Calculated properties

Crystal, System, Functional, Remark, tr(ε_∞)/3
"P42/nmc tetragonal Hf₀.₅Zr₀.₅O₂:(Y,H), Y on 6.25% of cation sites, H on 3.12% of anion sites", "stress-free, one quasi-random Hf15Zr15Y2O62H2 cell", LDA, not checked against measurements, 5.39
charge-compensated Nd-doped tetragonal ZrO₂ (P42/nmc) with Nd on 6.25% of cation sites and vacancies on 1.56% of O sites, "clamped to the polar phase's (001) plane at -2% biaxial strain, in its own lowest orientation, one quasi-random Zr30Nd2O63 cell", PBEsol, not checked against measurements, 5.53
"ZrO₂:Sc,W (6.25 and 3.12 cat%, respectively) in the monoclinic P21/c phase", "stress-free, one quasi-random Zr29Sc2WO64 cell", LDA, not checked against measurements, 5.37
"germanium-doped Hf₀.₇₅Zr₀.₂₅O₂, monoclinic P21/c polymorph, 3.12% cation-site doping", "stress-free, one quasi-random Hf23Zr8GeO64 cell", PBEsol, not checked against measurements, 5.04
"ZrO₂ (polar orthorhombic, No. 29) doped with Zn and Mo on 6.25% and 6.25% of the cation sites respectively", "stress-free, one quasi-random Zr28Zn2Mo2O64 cell", r²SCAN, not checked against measurements, 5.22
"vacancy-compensated Pr-doped Pca2₁ Hf₀.₅Zr₀.₅O₂, Pr on 12.5% of cation sites and vacancies on 3.12% of O sites", "stress-free, one quasi-random Hf14Zr14Pr4O62 cell", HSE06, not checked against measurements, 4.44
"Y,Gd-codoped polar orthorhombic (Pca2_1) ZrO₂ with Y on 3.12% and Gd on 3.12% of the cation sites and compensating vacancies on 1.56% of the O sites", "stress-free, one quasi-random Zr30YGdO63 cell", PBEsol, not checked against measurements, 5.43